DFT results

## CoAl2O4 spinel
a learned potential, quasi-harmonic to first order, on a structure that the potential relaxed and DFT didn't results
thermal expansion coefficient along the c axis at 300 K from a machine-learned potential: 5.2 ppm/K
measured: linear thermal expansion coefficient = 8.7 10⁻⁶/K (spinel, mean value)